Calculated properties

Calculations on Cs2TlScF6 in R3 with DFT-r2SCAN yield a volume per atom of 21.4 Å³ per atom.
With DFT-r2SCAN, we obtain for Cs2Fe(SO4)2 in C2/m a volume per atom of 17.9 Å³ per atom.
With DFT-r2SCAN, we obtain for Eu2Pd3AuGa4 in P-4m2 (remark: the magnetic order is undecided) a largest site-resolved magnetic moment of 6.82 μB, a magnetization of 0.00 T, an absolute value of the spin polarization at EF of 0.0 % and an energetic preference for ferromagnetism over the lowest-lying alternative ordering of -1 meV per magnetic atom.
With DFT-r2SCAN, we obtain for BaNiBi3 in #194 a theoretical E_gap of 0.00 eV.